compound & space group & system & method & remark & result \\
\hline
diamond cubic Si & Fd-3m & In on Si's site next to interstitial Si, charge 0, spin 1/2, about Cs symmetry, nucleus: Si with 4 Si at 2.35 to 2.40 Å, 2.73 Å from the atom with the most spin & PBEsol on HSE06 geometries & probably depends on the cell's size & net spin on the atom (in its Voronoi cell) 0.026 electrons \\
β-Si$_{3}$N$_{4}$ & P6$_{3}$/m & P$_\text{Si}$-V$_\text{N}$ complex, charge +1, spin 1/2, on the N site with 3 Si at a mean 1.74 Å, about C1 symmetry, nucleus: Si with 4 N at 1.73 Å, 5.89 Å from the atom with the most spin & r2SCAN on HSE06 geometries & this charge is never the stable one & net spin on the atom (in its Voronoi cell) 0.008 electrons \\
4H-SiC & P63mc & P on C's site next to a vacancy of C, 4H polytype, charge +2, spin 1/2, on the quasi-cubic site of C and the quasi-cubic site of C, about C1 symmetry, nucleus: C with 4 Si at 1.85 to 1.90 Å, 3.68 Å from the atom with the most spin, mean of 2 alike & r2SCAN on HSE06 geometries & - & net spin on the atom (in its Voronoi cell) 0.029 electrons \\
monoclinic HfO2 & P21/c & interstitial N next to interstitial N, charge +1, spin 1/2, about C1 symmetry, nucleus: Hf with 7 O at 2.08 to 2.30 Å and 1 N at 2.39 Å, 3.27 Å from the atom with the most spin & r2SCAN on HSE06 geometries & this charge is never the stable one & net spin on the atom (in its Voronoi cell) 0.018 electrons \\
alpha-quartz SiO2 & P3221 & Mg on Si's site next to N on O's site, charge +2, spin 1/2, about C1 symmetry, nucleus: Mg with 4 O at 1.82 to 2.14 Å, part of the defect, 2.88 Å from the atom with the most spin & DD-PBE0 on HSE06 geometries & - & net spin on the atom (in its Voronoi cell) 0.004 electrons \\
HfSiO$_{4}$ & I4$_{1}$/amd & V$_\text{O}$-V$_\text{O}$ complex, charge -3, spin 1/2, about C1 symmetry, nucleus: O with 1 Si at 1.71 Å and 2 Hf at 2.08 to 2.17 Å, 3.76 Å from the atom with the most spin & r2SCAN on HSE06 geometries & - & net spin on the atom (in its Voronoi cell) 0.021 electrons \\
ZnO & - & N$_\text{O}$-V$_\text{Zn}$ complex, charge 0, spin 1/2, about C1 symmetry, nucleus: Zn with 3 O at 1.96 to 2.02 Å and 1 N at 1.99 Å, 1.99 Å from the atom with the most spin & HSE06 & this charge is never the stable one & net spin on the atom (in its Voronoi cell) 0.009 electrons; net s spin on the atom (in its PAW sphere) -0.003 electrons; net p spin on the atom (in its PAW sphere) -0.001 electrons; net d spin on the atom (in its PAW sphere) 0.011 electrons \\
diamond (C) & - & Ti$_\text{C}$ defect, charge -1, spin 1/2, about D2d symmetry, nucleus: C with 4 C at 1.54 to 1.56 Å, 2.95 Å from the atom with the most spin, mean of 8 alike & r2SCAN on HSE06 geometries & - & net spin on the atom (in its Voronoi cell) 0.004 electrons \\
cubic Y$_{2}$O$_{3}$ & - & V$_\text{O}$-V$_\text{O}$ complex, charge -1, spin 1/2, about C2 symmetry, nucleus: Y with 5 O at 2.23 to 2.33 Å, 3.56 Å from the atom with the most spin, mean of 2 alike & DD-PBE0 on HSE06 geometries & - & net spin on the atom (in its Voronoi cell) -0.006 electrons \\
InGaZnO$_{4}$ & P2/m & Zn$_\text{Ga}$-Zn$_\text{Ga}$ complex, Ga and Zn ordered in rows, charge 0, spin 1, about C2h symmetry, nucleus: Zn with 4 O at 1.93 to 2.01 Å, part of the defect, 2.01 Å from the atom with the most spin, mean of 2 alike & HSE06 & - & net spin on the atom (in its Voronoi cell) 0.018 electrons; net s spin on the atom (in its PAW sphere) -0.010 electrons; net p spin on the atom (in its PAW sphere) -0.013 electrons; net d spin on the atom (in its PAW sphere) 0.040 electrons \\
rutile TiO$_{2}$ & P4$_{2}$/mnm & Cu$_\text{Ti}$ defect, charge 0, spin 3/2, about C1 symmetry, nucleus: Ti with 6 O at 1.88 to 2.10 Å, 3.49 Å from the atom with the most spin & PBEsol on HSE06 geometries & a lower, rearranged state exists & net spin on the atom (in its Voronoi cell) 0.003 electrons \\
monoclinic ZrO2 & P21/c & F on O's site next to a vacancy of O, charge 0, spin 1/2, on the O site with 4 Zr at a mean 2.21 Å and the O site with 3 Zr at a mean 2.09 Å, about C1 symmetry, nucleus: F with 3 Zr at 2.14 to 2.27 Å, part of the defect, 2.23 Å from the atom with the most spin & PBEsol on HSE06 geometries & - & net spin on the atom (in its Voronoi cell) 0.037 electrons \\
sinoite (Si$_{2}$N$_{2}$O) & - & C$_\text{N}$-H$_\text{i}$ complex, charge -1, spin 1/2, about C1 symmetry, nucleus: Si with 1 O at 1.63 Å, 2 N at 1.73 to 1.75 Å and 1 C at 1.77 Å, 2.65 Å from the atom with the most spin & HSE06 & this charge is never the stable one & net spin on the atom (in its Voronoi cell) 0.028 electrons; net s spin on the atom (in its PAW sphere) -0.001 electrons; net p spin on the atom (in its PAW sphere) 0.004 electrons; net d spin on the atom (in its PAW sphere) 0.009 electrons \\
ordered Hf$_{0.5}$Zr$_{0.5}$O$_{2}$ & Pc & F$_\text{O}$-H$_\text{i}$ complex, polar orthorhombic phase, Hf and Zr in alternate (001) planes, charge -1, spin 1/2, on the O site with 1 Hf and 2 Zr at a mean 2.11 Å, about C1 symmetry, nucleus: Hf with 7 O at 2.04 to 2.25 Å, 3.45 Å from the atom with the most spin & r2SCAN on HSE06 geometries & this charge is never the stable one & net spin on the atom (in its Voronoi cell) 0.006 electrons \\
AlN & - & N$_\text{Al}$ defect, charge +1, spin 1/2, about Cs symmetry, nucleus: Al with 4 N at 1.86 to 2.11 Å, 3.12 Å from the atom with the most spin & HSE06 & - & net spin on the atom (in its Voronoi cell) 0.016 electrons; net s spin on the atom (in its PAW sphere) 0.003 electrons; net p spin on the atom (in its PAW sphere) 0.006 electrons; net d spin on the atom (in its PAW sphere) 0.002 electrons \\